With rev-vdW-DF2//r²SCAN+rVV10, we obtain for the reaction O-H* + Ru(tmm)(CO)3 → O-Ru(CO)3(tmm·H)* (Ru(tmm)(CO)3 = tricarbonyl(trimethylenemethane)ruthenium) at a full inhibitor layer of butyl(dimethylamino)dimethylsilane (bound by SiMe2(nBu)(NMe2) + H* → SiC6H15* + C2H7N; 0.7 per nm²) on SiOCH, modeled as methylated amorphous SiO2 with 2.8 Si-CH3 and 1.4 OH per nm² (1.45 nm² periodic slab model) (remark: not checked against measurements; one patch of a glass that a learned potential made; the slab may have a lower form) a ΔEr for forming the adsorbed products from the non-interacting reactants of 0.22 eV.

With r²SCAN+rVV10, we obtain for one Cl2 molecule in Si28B6P4O75 glass (a borophosphosilicate with Si, B and P in the atomic proportions 14:3:2) (at the bottleneck of one simulation cell, in a ring of 11 Si, 2 B, 1 P and 14 O atoms, centered 1.82 Å from the nearest atom of the unperturbed glass, shortest contact Cl–O 2.68 Å) (remark: the glass is a bond-switching model) a length of the jump through the saddle point of 3.9 Å, a net displacement of the most displaced host atom in the barrier-crossing event of 0.8 Å, a ΔE‡ for that one hop from the shallower to the deeper site (coarser settings) of 0.69 eV and an energy barrier for that single jump from its lower-energy side at coarser settings of 0.74 eV.

Calculations on an O atom (bonded to 2 In, 1 Ga and 1 Zn; 2.72 Å from the defect) at interstitial H (charge -1; as H on metal; nearest metals Ga at 1.6 Å, Zn at 2.6 Å, Zn at 2.9 Å, Zn at 3.0 Å and Zn at 3.0 Å) in amorphous 1:1:4 indium-gallium-zinc oxide with r²SCAN (remark: not checked against measurements; a learned potential made the glass; usually not the lowest form at this charge; without the cell's charged background, about 0.2 eV higher per unit of positive charge; with the core hole its sign may differ) yield an O 1s binding energy shift in the initial-state approximation, relative to the O mean in the pristine film of 0.42 eV and an initial-state contribution to the O 1s binding energy shift, referenced to the same atom with no defect present of -0.19 eV.

With PBE0-D3(BJ)//ωB97X-D3(BJ), we obtain for the process CHClI(g) + e⁻ → CClI(g) + H⁺(g) + 2e⁻ (remark: not checked against measurements) a thermochemical threshold at 0 K of 17.51 eV.

With r²SCAN, we obtain for an In atom (bonded to 5 O; to 6 O without the defect; 2.40 Å from the defect) at an O vacancy holding one H (charge +1; as H on metal; the missing O was bonded to 2 In and 1 Ga; nearest metals Ga at 1.8 Å, In at 2.2 Å, In at 2.4 Å, Ga at 3.4 Å and Zn at 3.5 Å) in amorphous 3:1:2 indium-gallium-zinc oxide (remark: such values missed their lab check, which had only other elements; a learned potential made the glass) a C_Q(¹¹⁵In) of -180 MHz and a ηQ of 0.23.

With r²SCAN+rVV10//rev-vdW-DF2, we obtain for CH3CHCHN(CH3)CH3(ads) → N(CH3)2(ads) + CH3CHCH(ads) on mixed-terminated (Ni/Si) NiSi(111) (remark: not checked against measurements) a surface reaction energy ΔE, each adsorbate in its own cell of -1.01 eV.

With ωB97M-V//ωB97X-D3(BJ), we obtain for the dissociation of gas-phase WSF4⁺ into WSF3⁺ and F (remark: not checked against measurements) a 0 K dissociation energy of 2.38 eV.

Calculations on a C atom (in CH3In; bonded to 3 H and In) of reacted InMe3 (split into CH3In (on Co) and 2 × CH3 (on Co)) on clean Co(0001) surface (adsorbed at an areal density of 1.19/nm²) with r²SCAN ΔSCF on r²SCAN+rVV10 geometries (remark: its lab check passed, but had no case like this; other products may be lower; the hole is probably overscreened in this small cell; a charge-transfer final state, so the main line may lie higher) yield a binding energy of the C 1s photoemission line (zero at the Fermi level, calibrated using one measured line) of 284.00 eV.

With HSE06, we obtain for V_O defect in a stack of a-HfO2 sandwiched between TiN(001) electrodes, with added O at an areal density of 5.2 nm⁻² (4-fold Hf-coordinated site in a-HfO2, 4.2 Å from the electrode's outermost plane at interface 2, 8.6×10¹³ cm⁻²) (remark: one site in one model; the defect moves or rebonds away from this site; includes another atom's leaving its site; HSE06 and r2SCAN ended in different structures) a Bader charge transfer from defect to electrode, in electrons gained by the electrode of 0.64 and a shortest Hf–Hf interatomic distance across the vacancy of 3.29 Å.

With PBEsol, we obtain for antipolar orthorhombic (Pbca) ZrO2 doped with 3.12 cat.% Ca, charge-compensated by oxygen vacancies on 1.56% of the O sites (εxx = εyy = +3% referred to the polar phase's (111) plane, this phase's own lowest-energy orientation, one SQS realization, Zr31CaO63) (remark: not checked against measurements) an energy difference from the polar Pca2_1 film, E − E_film(Pca2_1) of 8.0 meV per formula unit.

With r²SCAN, we obtain for the C interstitial (C_i) in rhombohedral lanthanum aluminium oxide (R-3c) (most stable configuration on the diffusion path) (remark: rough, as the host's stress is far from linear; a rival form or path lies close; depends on the cell's size; not checked against measurements) a relaxation volume in charge state +4 with the Fermi level at the valence band maximum of 22.0 Å3 and a relaxation volume (charge state +4, electron reservoir at the CBM) of 18.2 Å3.

Calculations on Fe incorporated on the Ti sublattice (FeTi) in cubic strontium titanium trioxide with HSE06 (remark: less sure for a partly filled d or f shell; the host's gap is unsure; this method missed its lab check) yield a charge-state transition level (+/-) referenced to the VBM of 0.81 eV, a charge-state transition level (+/-) under the CBM of 2.52 eV, a charge-state transition level (-/2-) referenced to the VBM of 2.81 eV and a charge-state transition level (-/2-) under the CBM of 0.52 eV.

Calculations on an isolated pair of neutral Li and Pd atoms (lowest electronic state found, relative to the separate atoms) with scalar-relativistic Hartree-Fock (remark: not checked against measurements) yield a potential energy of interaction with the atoms 0.35 Å apart of 820.3 eV, a potential energy of interaction with the atoms 0.4 Å apart of 574.1 eV, a potential energy of interaction with the atoms 0.45 Å apart of 411.0 eV, a potential energy of interaction with the atoms 0.5 Å apart of 301.0 eV, a potential energy of interaction with the atoms 0.6 Å apart of 171.6 eV and a potential energy of interaction with the atoms 0.7 Å apart of 103.5 eV.

Calculations on one O atom captured by the Al monovacancy in nickel monoaluminide (Pm-3m) (4 Al and 1 Ni around O, with one Ni hop giving V_Ni + Ni_Al) with r²SCAN (remark: not checked against measurements; the lone vacancy reconstructs, with one Ni atom moved from its own site to a site of Al) yield a binding energy of interstitial oxygen to the vacancy excluding ZPE (positive for attraction) of 1.55 eV and an E_bind(O_i–vacancy) incl. ZPE (attraction positive) of 1.57 eV.

With PBE0-D3(BJ)/SMD//B3LYP-D4, we obtain for the aqueous cleavage of the Y-O bond of Y(OH)2(H2O)-OSi(OH)3 (a cluster model of a silicate of Y) by HF with H3O⁺ (3 further explicit waters, etchant at 1 mol/L, its parts already together, an alternative to the lowest path found, a path on which the metal first binds the new group) (remark: this method missed its lab check; the metal has fewer neighbors than in many solids, so may react far more easily than its film; the metal may hold too few waters; ωB97M-V's barriers on metals are below measured ones; forms with a further bridge, which can be much lower, were left out) an overall free-energy barrier ΔG‡ (25 °C, largest climb from the reactants or any earlier minimum) of 42.8 kJ/mol.

Calculations on XeF2 adsorbed on Si(100)-(2×1), with one F on each dimer atom (coverage 0.85 per nm², intact) with r²SCAN+rVV10 (remark: at best metastable, as a reacted form is lower in r2SCAN+rVV10) yield a deformation energy of the surface of 0.01 eV, a molecular deformation energy on adsorption of 0.04 eV, an adsorbate-surface interaction energy relative to the deformed fragments of -0.71 eV, a nonlocal dispersion component of E_ads of -0.22 eV, a change in vibrational zero-point energy (ZPE) due to adsorption of 0.01 eV and a highest harmonic ν̃ of the adsorbate of 549 cm-1.